Computed values

At the HISS level, a Si dangling bond (backed by three Si) near the interface of HfO2 on Si(001) (0.7 Å into the Si from interface 2, the lower (001) face of Si against HfO2, total charge 0, reaction: Si-F + H2O → Si-OH + HF) (remark: one path at one site in one model; an end point may not be fully relaxed; more than one step, with one saddle converged; not checked against measurements) shows a transition-state energy relative to the isolated neutral passivated site and gas-phase H$_{2}$O of 0.18 eV. According to HSE06, a Si dangling bond (backed by three Si) near the interface of HfSiO4 on Si(001) (0.5 Å into the Si from interface 2, the lower (001) face of Si against HfSiO4, total charge 0, reaction: Si-Cl + H2O → Si-OH + HCl) (remark: one path at one site in one model; more than one step, with one saddle converged; not checked against measurements) has a transition-state energy relative to the isolated neutral passivated site and gas-phase H$_{2}$O of 1.00 eV. According to HISS, an As DB (backed by 2 Ga) near the Al$_{2}$O$_{3}$/GaAs(001) interface (As-terminated GaAs) (0.7 Å into the GaAs from interface 1, the upper As-terminated (001) face of GaAs against Al2O3, total charge 0, reaction: among the atoms of As-H + H2O, a step that breaks As-H and O-H and forms As-As, Al-O and H-H) (remark: one path at one site in one model; a more direct path may be much lower; not checked against measurements) has a transition-state energy relative to the isolated neutral passivated site and gas-phase H$_{2}$O of 0.14 eV.